Cs2InCrCl6 (Fm-3m)
functional: r²SCAN
remark: not the ground state
mean electron effective mass: 0.43 electron masses

SrS3 (Aea2), ε_biax = +2.4% in the (001) plane
functional: r²SCAN
remark: doubtful: two programs disagree under PBEsol
mean electron effective mass: 0.89 electron masses

SrBa2As2 (P-3m1)
functional: EV93
mean electron effective mass: 0.47 electron masses

C9H5N (P-1), at 2 gigapascals
functional: r2SCAN+D3(BJ)
remark: doubtful
mean electron effective mass: 2.73 electron masses